Within DFT-r2SCAN, MgZn2-type ScTc2 is found to have an interband ε2 (0.5 eV) of 81, an interband ε2 (0.75 eV) of 75, an interband ε2 (1 eV) of 63, an interband ε2 (1.25 eV) of 52, an interband ε2 (1.5 eV) of 41 and an interband ε2 (2 eV) of 31.

As1 Au1 Te4 (C2/m) was studied in r2SCAN+rVV10, where its states at the Fermi level equals 0.46 per eV per atom.

Ca2YFe3Sn2O12 (P1) was studied in r2SCAN+U, where its volume equals 12.6 Å³ per atom.

C8H8BrN3O2S (P-1) was studied in r2SCAN+rVV10, where its quadrupole coupling size (Br) equals 561 MHz and its highest NQR line (Br) equals 281 MHz.

Within DFT-r2SCAN, the 99Ru Mössbauer spectrum of YHfRu2 (Fm-3m) is found to have an isomer shift against Ru metal (Ru) of -0.15 mm/s and a quadrupole coupling (Ru) of 0.00 mm/s.

Within DFT-r2SCAN, CaRh2PdB (P4/mmm) is found to have a field gradient Vzz (Pd) of -6.58 ×10²¹ V/m², a field gradient's asymmetry (Pd) of 0.00, a quadrupole coupling size (Pd) of 105 MHz, a highest NQR line (Pd) of 31.5 MHz, a field gradient Vzz (B) of 0.40 ×10²¹ V/m² and a field gradient's asymmetry (B) of 0.00.

Within DFT-HSE06, ScGeTe4 (Cmc21) is found to have a calculated band gap with spin-orbit coupling of 0.00 eV.

Within DFT-r2SCAN, Ga2 Ir2 Y1 (I4/mmm) is found to have a mean Bader charge (Y) of 1.85 e, a mean Bader charge (Ir) of -1.12 e and a mean Bader charge (Ga) of 0.19 e.

Within DFT-r2SCAN, Am2 F8 K1 (C2/m) is found to have a mean Bader basin volume (K) of 19.7 Å³, a mean Bader basin volume (Am) of 15.6 Å³ and a mean Bader basin volume (F) of 14.4 Å³.

Ag1 In2 Pt2 (P4/mbm) was studied in DFT-r2SCAN, where its electrons per atom (filled shells, Pt 5d) equals 9.1, its band centre from the Fermi level (filled shells, Pt 5d) equals -3.27 eV, its electrons per atom (filled shells, Ag 4d) equals 9.8, its band centre from the Fermi level (filled shells, Ag 4d) equals -4.53 eV, its electrons per atom (filled shells, In 5s) equals 1.1 and its band centre from the Fermi level (filled shells, In 5s) equals -6.49 eV.

Hf1 Se6 Tl2 Y2 (C2/m) was studied in r2SCAN+rVV10, where its energy of formation equals -1.57 eV per atom.

Within r2SCAN+rVV10, BaZrSe3 (Pm-3m) is found to have an electrons per atom (filled shells, Ba 5p) of 6.0, a band centre from the valence band top (filled shells, Ba 5p) of -13.58 eV, an electrons per atom (filled shells, Zr 4d) of 2.8, an electrons per atom (filled shells, Se 4p) of 4.9 and a band centre from the valence band top (filled shells, Se 4p) of -2.47 eV.

C9H5ClN2O2 (P-1) was studied in r2SCAN+rVV10, where its electron density of states mass equals 12 m_e, its effective density of conduction states at 300 K equals 1.1e+21 per cm³, its distance to the next conduction band equals 0.00 eV, its hole mass equals 16 m_e, its hole density of states mass equals 13 m_e and its effective density of valence states at 300 K equals 1.2e+21 per cm³.

Ir1 Ni3 Zn4 (Pmmm) was studied in DFT-r2SCAN, where its shear modulus equals 74.5 GPa, its Young's modulus equals 197 GPa, its Poisson ratio equals 0.32, its density equals 10.8 g/cm³, its hydrostatic bulk modulus equals 185 GPa and its universal anisotropy index equals 2.4.

Within DFT-r2SCAN, Al10 Rh2 Y1 (Cmcm) is found to have a field gradient Vzz (Y) of 2.03 ×10²¹ V/m², a field gradient's asymmetry (Y) of 0.36, a field gradient Vzz (Rh) of 1.24 ×10²¹ V/m² and a field gradient's asymmetry (Rh) of 0.91.

Br3 Ca1 In1 (Cmcm) was studied in r2SCAN+rVV10, where its bulk over shear modulus equals 2.30, its longitudinal sound speed equals 3.00 km/s, its transverse sound speed equals 1.57 km/s, its mean sound speed equals 1.76 km/s, its Debye temperature equals 166 K and its minimum lattice thermal conductivity equals 0.34 W/(m K).